thermal ALD of NiAl on Al/Ni-terminated NiAl(110) from Ni(CH2CHCH2)Cp, then Al(CH3CH(CH2)CH3)3, doses: 10 Pa for 2 s then 100 Pa for 10 s, with 5 s purges / a mean-field microkinetic model on rev-vdW-DF2 (worse than guessing on published processes) (remark: this model missed its lab check; the model has no sink for the precursor's carbon, so any that stays limits growth; no growth of NiAl, with solid C favoured; that may be false, as this functional puts deposition too far uphill; not yet steady) / net GPC (Al, 100 °C) 0.00 atoms/nm² / net GPC (Ni, 100 °C) 0.00 atoms/nm² / net GPC (Al, 200 °C) 0.027 atoms/nm² / net GPC (Ni, 200 °C) 0.00 atoms/nm²
thermal ALD of Al3Ti on Al-terminated Al3Ti(110) from Ti(N(CH3)2)4, then Al(N(CH3)2)3, then H2, doses: 10 Pa for 2 s then 100 Pa for 10 s then 100 Pa for 10 s, with 5 s purges / a mean-field microkinetic model on r2SCAN+rVV10//rev-vdW-DF2 (worse than guessing on published processes) (remark: this model missed its lab check; the model has no sink for the precursor's carbon, so any that stays limits growth; saturation is unsure, as dense layers rebuild the surface; self-limited growth, off the film's composition, with solid TiN favoured; not yet steady) / net GPC (Al, 400 °C) 0.00 atoms/nm² / net GPC (Ti, 400 °C) 0.28 atoms/nm²
thermal ALD of TiAl on Al-terminated γ-TiAl(110) from Ti(N(CH3)2)2Cl2, then AlI3, then H2, doses: 10 Pa for 2 s then 100 Pa for 10 s then 100 Pa for 10 s, with 5 s purges / a mean-field microkinetic model on RPBE//rev-vdW-DF2 (worse than guessing on published processes) (remark: this model missed its lab check; growth from the precursor alone may be false; the model has no sink for the precursor's carbon, so any that stays limits growth; saturation is unsure, as dense layers rebuild the surface; etching; that may be false, as this functional puts deposition too far uphill; the amount may depend on the film's assumed reach) / net GPC (Al, 300 °C) -7.5 atoms/nm² / net GPC (Ti, 300 °C) -7.5 atoms/nm² / net GPC (Al, 400 °C) -7.5 atoms/nm² / net GPC (Ti, 400 °C) -7.5 atoms/nm²
thermal ALD of RuAl on Al-terminated RuAl(100) from Ru(chd)(CO)3, then AlH(CH3)2, doses: 10 Pa for 2 s then 100 Pa for 10 s, with 5 s purges, chd: 1,3-cyclohexadiene / a mean-field microkinetic model on rev-vdW-DF2 (worse than guessing on published processes) (remark: this model missed its lab check; growth from the precursor alone may be false; the model has no sink for the precursor's carbon, so any that stays limits growth; some by-products' volatility is assumed; no growth of RuAl, with solid C favoured; that may be false, as this functional puts deposition too far uphill) / net GPC (Al, 100 °C) 0.00 atoms/nm² / net GPC (Ru, 100 °C) 0.00 atoms/nm²
thermal-mode ALD of RhAl, step 1 Rh(CH2CHCH2)(CO)2, step 2 Al(CH3)3, on the RhAl(110) growth surface with both Al and Rh in the terminating layer, doses: 10 Pa for 2 s then 100 Pa for 10 s, with 5 s purges / a mean-field microkinetic model on optB88-vdW//rev-vdW-DF2 (worse than guessing on published processes) (remark: this model missed its lab check; the model has no sink for the precursor's carbon, so any that stays limits growth; no growth of RhAl, with solid C favoured; that may be false, as this functional puts deposition too far uphill) / net GPC (Al, 200 °C) 0.00 atoms/nm² / net GPC (Rh, 200 °C) 0.00 atoms/nm²
thermal ALD cycle Co(CO)3(NO) → purge → Al(CH3)3 → purge → H2 → purge for CoAl on the Al/Co-terminated (110) surface of CoAl, doses: 10 Pa for 2 s then 100 Pa for 10 s then 100 Pa for 10 s, with 5 s purges / a mean-field microkinetic model on RPBE//rev-vdW-DF2 (worse than guessing on published processes) (remark: this model missed its lab check; growth from the precursor alone may be false; the model has no sink for the precursor's carbon, so any that stays limits growth; saturation is unsure, as dense layers rebuild the surface; self-limited growth; growth that counts as self-limited may still rise with the dose) / net GPC (Al, 400 °C) 6.0 atoms/nm² / net GPC (Co, 400 °C) 6.4 atoms/nm²
thermal ALD of Al3Ta on Al-terminated Al3Ta(110) from Ta(CH3)3Cl2, then AlCl3, then H2, doses: 10 Pa for 2 s then 100 Pa for 10 s then 100 Pa for 10 s, with 5 s purges / a mean-field microkinetic model on rev-vdW-DF2 (worse than guessing on published processes) (remark: this model missed its lab check; growth from the precursor alone may be false; the model has no sink for the precursor's carbon, so any that stays limits growth; saturation is unsure, as dense layers rebuild the surface; no growth of Al3Ta, with solid TaC favoured; that may be false, as this functional puts deposition too far uphill) / net GPC (Al, 300 °C) 0.00 atoms/nm² / net GPC (Ta, 300 °C) 0.00 atoms/nm²
thermal ALD of Al3Sc on Al/Sc-terminated Al3Sc(111) from ScI3, then Al(CH3)3, then H2, doses: 10 Pa for 2 s then 100 Pa for 10 s then 100 Pa for 10 s, with 5 s purges / a mean-field microkinetic model on RPBE//rev-vdW-DF2 (worse than guessing on published processes) (remark: this model missed its lab check; saturation is unsure, as dense layers rebuild the surface; no growth of Al3Sc, with solid C favoured; that may be false, as this functional puts deposition too far uphill; the co-reactant alone keeps depositing its own metal; a gap in growth may be false, as a full layer can jam in the model) / net GPC (Al, 300 °C) 0.061 atoms/nm² / net GPC (Sc, 300 °C) 0.021 atoms/nm²
thermal ALD of CuAl2 on Al-terminated θ-CuAl2(001) from [Cu(Me-amd)]2, then Al(C2H5)3, doses: 10 Pa for 2 s then 100 Pa for 10 s, with 5 s purges, Me-amd: N,N'-dimethylacetamidinate / a mean-field microkinetic model on r2SCAN+rVV10//rev-vdW-DF2 (worse than guessing on published processes) (remark: this model missed its lab check; growth from the precursor alone may be false; the precursor already loosens a ligand as it lands; the model has no sink for the precursor's carbon, so any that stays limits growth; saturation is unsure, as dense layers rebuild the surface; no growth of CuAl2, with solid AlN favoured; that may be false, as this functional puts deposition too far uphill; the co-reactant alone keeps depositing its own metal) / net GPC (Al, 400 °C) 0.00 atoms/nm² / net GPC (Cu, 400 °C) 0.00 atoms/nm²
thermal-mode ALD of IrAl, step 1 Ir(CH2CHCH2)3, step 2 Al(C2H5)3, on the IrAl(110) growth surface with both Al and Ir in the terminating layer, doses: 10 Pa for 2 s then 100 Pa for 10 s, with 5 s purges / a mean-field microkinetic model on r2SCAN+rVV10//rev-vdW-DF2 (worse than guessing on published processes) (remark: this model missed its lab check; the model has no sink for the precursor's carbon, so any that stays limits growth; no growth of IrAl, with solid C favoured; that may be false, as this functional puts deposition too far uphill; not yet steady) / net GPC (Al, 300 °C) 0.077 atoms/nm² / net GPC (Ir, 300 °C) 0.00 atoms/nm²